| Formula | Case | Theory | Remark | Result |
|---|---|---|---|---|
| aqueous cleavage of the Si-H bond of Si(OSiH3)2(SiH3)-H (a cluster model of silicon's native oxide) by water | associative route in pure H₂O, 3 explicit waters in addition to the reactants | ωB97M-V/SMD//B3LYP-D4 | this method missed its lab check | Gibbs energy of the reactant complex relative to the separated reactants (25 °C) 28.7 kJ/mol; Gibbs energy of the first transition state relative to the separated reactants (Si-O forms and 2 H transfers, 25 °C) 86.0 kJ/mol; Gibbs energy of the intermediate relative to the separated reactants (adduct, 25 °C) 75.1 kJ/mol; Gibbs energy of the second transition state relative to the separated reactants (Si-H breaks and 2 H transfers, 25 °C) 95.6 kJ/mol; Gibbs energy of the product complex relative to the separated reactants (25 °C) -76.9 kJ/mol |
| the aqueous cleavage of the Ga-O bond of GaF2(H2O)-OGa(OH)2(H2O) (a cluster model of Ga2O3) by H2O2 (keeping its O-O bond) | 3 further explicit waters, etchant at 1 mol/L, a path on which the metal first binds the new group | ωB97M-V/SMD//B3LYP-D4 | this method missed its lab check; includes the metal's uptake of water; the metal may hold too few waters; forms with a further bridge, which can be much lower, were left out | Gibbs energy of the reactant complex relative to the separated reactants (25 °C) -14.7 kJ/mol; Gibbs energy of the first transition state relative to the separated reactants (Ga-O forms, 25 °C) -3.3 kJ/mol; Gibbs energy of the intermediate relative to the separated reactants (with the bond whole and a new group other than water on the metal, 25 °C) -12.6 kJ/mol; Gibbs energy of the second transition state relative to the separated reactants (Ga-O breaks, 25 °C) 34.1 kJ/mol; Gibbs energy of the product complex relative to the separated reactants (25 °C) 20.0 kJ/mol |
| the aqueous cleavage of the In-O bond of In(OH)2(H2O)-OZn(OH)(H2O)2 (a cluster model of an oxide of In, Ga, Zn or Sn, such as IGZO or ITO) by H2O2 (keeping its O-O bond) | 3 further explicit waters, etchant at 1 mol/L, a path on which the metal first binds the new group | r2SCAN-D4/SMD//B3LYP-D4 | this method missed its lab check; includes the metal's uptake of water; the metal may hold too few waters; forms with a further bridge, which can be much lower, were left out | Gibbs energy of the reactant complex relative to the separated reactants (25 °C) -14.1 kJ/mol; Gibbs energy of the first transition state relative to the separated reactants (In-O forms, 25 °C) -1.8 kJ/mol; Gibbs energy of the first intermediate relative to the separated reactants (with the bond whole and a new group other than water on the metal, 25 °C) -13.3 kJ/mol; Gibbs energy of the second transition state relative to the separated reactants (H transfer, 25 °C) -19.1 kJ/mol; Gibbs energy of the second intermediate relative to the separated reactants (with the bond whole and a new group other than water on the metal, 25 °C) -21.7 kJ/mol; Gibbs energy of the third transition state relative to the separated reactants (H transfer, 25 °C) -1.5 kJ/mol |
| aqueous cleavage of the Si-H bond of Si(OH)-H on an edge of a ten-atom cage cut from silicon and capped with H, as on a (100) face (a cluster model of silicon) by HF2⁻ | 3 additional explicit water molecules, 1 M etchant, associative mechanism | LC-ωPBE-D3(BJ)/SMD//B3LYP-D4 | this method missed its lab check | Gibbs energy of the reactant complex relative to the separated reactants (25 °C) 21.6 kJ/mol; Gibbs energy of the first transition state relative to the separated reactants (Si-F forms and 2 H transfers, 25 °C) 59.6 kJ/mol; Gibbs energy of the intermediate relative to the separated reactants (adduct, 25 °C) 42.2 kJ/mol; Gibbs energy of the second transition state relative to the separated reactants (Si-H breaks and 2 H transfers, 25 °C) 79.7 kJ/mol; Gibbs energy of the product complex relative to the separated reactants (25 °C) -58.6 kJ/mol |
| HF<sub>2</sub>⁻ attack on cluster-modeled low-k organosilicate (SiF<sub>3</sub>-CH<sub>3</sub>) in water with Si-C bond rupture | 3 additional explicit water molecules, 1 M etchant, associative mechanism | ωB97M-V/SMD//B3LYP-D4 | this method missed its lab check | Gibbs energy of the reactant complex relative to the separated reactants (25 °C) 27.1 kJ/mol; Gibbs energy of the first transition state relative to the separated reactants (Si-F forms, 25 °C) 29.3 kJ/mol; Gibbs energy of the first intermediate relative to the separated reactants (adduct, 25 °C) 7.7 kJ/mol; Gibbs energy of the second transition state relative to the separated reactants (Si-F forms and H transfer, 25 °C) 31.2 kJ/mol; Gibbs energy of the second intermediate relative to the separated reactants (adduct, 25 °C) 29.8 kJ/mol; Gibbs energy of the third transition state relative to the separated reactants (Si-C breaks and 2 H transfers, 25 °C) 107.1 kJ/mol |
| the aqueous cleavage of the Ga-Sb bond of Ga(OH)2(H2O)-SbH2 (a cluster model of GaSb) by OH⁻ | 3 further explicit waters, etchant at 1 mol/L, hydrolysis | PBE0-D3(BJ)/SMD//B3LYP-D4 | this method missed its lab check; includes the metal's uptake of water; the metal may hold too few waters | Gibbs energy of the reactant complex relative to the separated reactants (25 °C) -49.2 kJ/mol; Gibbs energy of the first transition state relative to the separated reactants (Ga-O forms and Ga-Sb breaks, 25 °C) 26.2 kJ/mol; Gibbs energy of the intermediate relative to the separated reactants (with the bond broken and no new group other than water on the metal, 25 °C) 13.1 kJ/mol; Gibbs energy of the second transition state relative to the separated reactants (H transfer, 25 °C) 23.6 kJ/mol; Gibbs energy of the product complex relative to the separated reactants (25 °C) -34.5 kJ/mol |
| the aqueous cleavage of the Si-Si bond of SiH2(OH)-SiF3 (a cluster model of silicon) by F⁻ | 3 further explicit waters, etchant at 1 mol/L, associative path | PBE0-D3(BJ)/SMD//B3LYP-D4 | this method missed its lab check | Gibbs energy of the reactant complex relative to the separated reactants (25 °C) 17.3 kJ/mol; Gibbs energy of the first transition state relative to the separated reactants (Si-F forms, 25 °C) 36.2 kJ/mol; Gibbs energy of the first intermediate relative to the separated reactants (adduct, 25 °C) 0.5 kJ/mol; Gibbs energy of the second transition state relative to the separated reactants (Si-Si breaks, 25 °C) 12.0 kJ/mol; Gibbs energy of the second intermediate relative to the separated reactants (with the bond broken and a new group on the center, 25 °C) 9.2 kJ/mol; Gibbs energy of the third intermediate relative to the separated reactants (with the bond broken and a new group on the center, 25 °C) 18.1 kJ/mol |
| wet-etch step in which aqueous OH⁻ breaks the Si-Ge bond of the SiGe cluster model SiH(OH)<sub>2</sub>-GeH<sub>3</sub> | 3 additional explicit water molecules, 1 M etchant, associative mechanism | PBE0-D3(BJ)/SMD//B3LYP-D4 | this method missed its lab check | Gibbs energy of the reactant complex relative to the separated reactants (25 °C) -12.1 kJ/mol; Gibbs energy of the first transition state relative to the separated reactants (Si-O forms, 25 °C) 38.8 kJ/mol; Gibbs energy of the first intermediate relative to the separated reactants (adduct, 25 °C) 8.1 kJ/mol; Gibbs energy of the second intermediate relative to the separated reactants (with the bond broken and a new group on the center, 25 °C) -43.0 kJ/mol; Gibbs energy of the third transition state relative to the separated reactants (H transfer, 25 °C) -20.9 kJ/mol; Gibbs energy of the product complex relative to the separated reactants (25 °C) -96.7 kJ/mol |
| aqueous cleavage of the Si-O bond of Si(OH)2-O in the ring Si(OH)2O(SiH2O) (a cluster model of strained SiO2) by F⁻ | 3 additional explicit water molecules, 1 M etchant, associative mechanism | ωB97M-V/C-PCM//B3LYP-D4 | this method missed its lab check | Gibbs energy of the reactant complex relative to the separated reactants (25 °C) 1.0 kJ/mol; Gibbs energy of the first transition state relative to the separated reactants (Si-F forms, 25 °C) 19.3 kJ/mol; Gibbs energy of the intermediate relative to the separated reactants (adduct, 25 °C) -37.1 kJ/mol; Gibbs energy of the second transition state relative to the separated reactants (Si-O breaks, 25 °C) -32.5 kJ/mol; Gibbs energy of the product complex relative to the separated reactants (25 °C) -82.6 kJ/mol |
| wet-etch step in which aqueous OH⁻ breaks the Si-Ge bond of the SiGe cluster model SiH<sub>2</sub>F-GeH<sub>3</sub> | 3 additional explicit water molecules, 1 M etchant, associative mechanism | r2SCAN-D4/SMD//B3LYP-D4 | this method missed its lab check | Gibbs energy of the reactant complex relative to the separated reactants (25 °C) 33.5 kJ/mol; Gibbs energy of the first intermediate relative to the separated reactants (adduct, 25 °C) -18.3 kJ/mol; Gibbs energy of the second transition state relative to the separated reactants (Si-Ge breaks, 25 °C) -17.2 kJ/mol; Gibbs energy of the second intermediate relative to the separated reactants (with the bond broken and a new group on the center, 25 °C) -31.1 kJ/mol; Gibbs energy of the third transition state relative to the separated reactants (H transfer, 25 °C) -35.9 kJ/mol; Gibbs energy of the product complex relative to the separated reactants (25 °C) -102.7 kJ/mol |
| H<sub>3</sub>PO<sub>4</sub>-assisted hydrolysis of the Si–O bond in Si(OH)<sub>3</sub>-OGa(OH)<sub>2</sub>(H<sub>2</sub>O) (gallium silicate cluster model) in aqueous solution | 3 additional explicit water molecules, 1 M etchant, associative mechanism | ωB97M-V/C-PCM//B3LYP-D4 | this method missed its lab check; includes the metal's uptake of water; the metal may hold too few waters; forms with a further bridge, which can be much lower, were left out | Gibbs energy of the reactant complex relative to the separated reactants (25 °C) -14.8 kJ/mol; Gibbs energy of the first intermediate relative to the separated reactants (adduct, 25 °C) 49.8 kJ/mol; Gibbs energy of the second transition state relative to the separated reactants (2 H transfers, 25 °C) 46.8 kJ/mol; Gibbs energy of the second intermediate relative to the separated reactants (adduct, 25 °C) 49.1 kJ/mol; Gibbs energy of the third transition state relative to the separated reactants (2 H transfers, 25 °C) 52.8 kJ/mol; Gibbs energy of the third intermediate relative to the separated reactants (adduct, 25 °C) 59.7 kJ/mol |
| aqueous-phase scission of the silicon–oxygen bond in Si(OH)F<sub>2</sub>-OSi(OH)<sub>3</sub> (a molecular model for SiO<sub>2</sub>) by the F⁻ ion | 3 additional explicit water molecules, 1 M etchant, associative mechanism | r2SCAN-D4/SMD//B3LYP-D4 | this method missed its lab check | Gibbs energy of the reactant complex relative to the separated reactants (25 °C) -23.5 kJ/mol; Gibbs energy of the first transition state relative to the separated reactants (Si-F forms, 25 °C) -1.9 kJ/mol; Gibbs energy of the first intermediate relative to the separated reactants (adduct, 25 °C) -33.0 kJ/mol; Gibbs energy of the second transition state relative to the separated reactants (Si-O forms, 25 °C) 6.1 kJ/mol; Gibbs energy of the second intermediate relative to the separated reactants (adduct, 25 °C) -0.4 kJ/mol; Gibbs energy of the third transition state relative to the separated reactants (Si-O breaks and 3 H transfers, 25 °C) 26.8 kJ/mol |
| acid hydrolysis of the Si-N bond in the silicon oxynitride cluster model Si(OSiH<sub>3</sub>)<sub>2</sub>(NH<sub>2</sub>)-NHSiH<sub>3</sub> by aqueous H<sub>3</sub>O⁺ | 3 additional explicit water molecules, 1 M etchant, associative mechanism | PBE0-D3(BJ)/SMD//B3LYP-D4 | this method missed its lab check | Gibbs energy of the reactant complex relative to the separated reactants (25 °C) -4.2 kJ/mol; Gibbs energy of the first transition state relative to the separated reactants (Si-O forms, 25 °C) 28.6 kJ/mol; Gibbs energy of the first intermediate relative to the separated reactants (adduct, 25 °C) 2.1 kJ/mol; Gibbs energy of the second intermediate relative to the separated reactants (adduct, 25 °C) 12.0 kJ/mol; Gibbs energy of the third transition state relative to the separated reactants (H transfer, 25 °C) 12.2 kJ/mol; Gibbs energy of the third intermediate relative to the separated reactants (adduct, 25 °C) -25.0 kJ/mol |
| Si-H cleavage by NH<sub>2</sub>O⁻(aq) in Si(SiH<sub>3</sub>)<sub>3</sub>-H (cluster model for Si) | 3 additional explicit water molecules, 1 M etchant, associative mechanism | ωB97M-V/C-PCM//B3LYP-D4 | this method missed its lab check | Gibbs energy of the reactant complex relative to the separated reactants (25 °C) 28.1 kJ/mol; Gibbs energy of the first transition state relative to the separated reactants (Si-O forms, 25 °C) 29.3 kJ/mol; Gibbs energy of the intermediate relative to the separated reactants (adduct, 25 °C) 7.4 kJ/mol; Gibbs energy of the second transition state relative to the separated reactants (Si-H breaks and H transfer, 25 °C) 75.4 kJ/mol; Gibbs energy of the product complex relative to the separated reactants (25 °C) -45.7 kJ/mol |
| aqueous PO(OH)<sub>2</sub>-OSi(OH)<sub>3</sub> + OH⁻ reaction (P–O cleavage, cluster model of phosphosilicate glass) | microsolvated by 3 additional H2O, c(etchant) = 1 mol/L, direct path without an adduct | PBE0-D3(BJ)/SMD//B3LYP-D4 | this method missed its lab check | Gibbs energy of the reactant complex relative to the separated reactants (25 °C) -97.9 kJ/mol; Gibbs energy of the transition state relative to the separated reactants (P-O forms, P-O breaks and H transfer, 25 °C) 35.7 kJ/mol; Gibbs energy of the product complex relative to the separated reactants (25 °C) -95.4 kJ/mol |
| the aqueous cleavage of the Ge-O bond of GeF3-OSiH3 (a cluster model of SiGe's oxide) by HF | 3 further explicit waters, etchant at 1 mol/L, associative path | LC-ωPBE-D3(BJ)/SMD//B3LYP-D4 | this method missed its lab check | Gibbs energy of the reactant complex relative to the separated reactants (25 °C) 36.9 kJ/mol; Gibbs energy of the first intermediate relative to the separated reactants (adduct, 25 °C) -12.3 kJ/mol; Gibbs energy of the second transition state relative to the separated reactants (Ge-F forms and H transfer, 25 °C) 2.9 kJ/mol; Gibbs energy of the second intermediate relative to the separated reactants (adduct, 25 °C) -36.0 kJ/mol; Gibbs energy of the third intermediate relative to the separated reactants (adduct, 25 °C) -45.0 kJ/mol; Gibbs energy of the fourth intermediate relative to the separated reactants (adduct, 25 °C) -21.0 kJ/mol |